Computed values

r2SCAN+rVV10 predicts that CdF₂·2H₂O in C2/m, monoclinic has an effective hole mass 18° away from the [10−1] direction of 2.9 m_0, an effective hole mass 17° away from the [101] direction of 3.8 m_0 and a b-axis hole effective mass of 7.9 m_0.
r²SCAN gives Ge₂Ru₂Sr in Fddd, orthorhombic a density of states at the Fermi level of 0.20 per eV per atom.
r²SCAN predicts that Sc12Ni6Pt in Im-3 has a modulus of rigidity of 22.8 GPa, a tensile modulus of 63.0 GPa, a Poisson's ratio ν of 0.38, a mass per unit volume of 5.13 g/cc, a B of 88.3 GPa and an elastic anisotropy index Aᵁ of 0.00.
r²SCAN predicts that MgAl2Si6O16 in P1 has an effective electron mass at 12° to the a direction of 0.52 m_0, an electron mass 19° off the [011] direction of 0.54 m_0 and an electron mass 19° off the [01−1] direction of 0.56 m_0.